Calculated properties

Compound, System, Functional, Remark, ¹⁷O quadrupole coupling C_Q (eQV_zz/h) [MHz], Quadrupolar asymmetry
amorphous InGaZnO4 with a low mass density of 4.75 g cm⁻³, "O atom (bonded to 1 Ga and 2 Zn; 3.84 Å from the defect) at interstitial H (charge +1; as a hydroxyl; nearest metals Ga at 2.4 Å, Ga at 2.6 Å, Zn at 2.7 Å, Zn at 2.9 Å and In at 3.2 Å)", r2SCAN, such values missed their lab check; a learned potential made the glass, 3.90, 0.83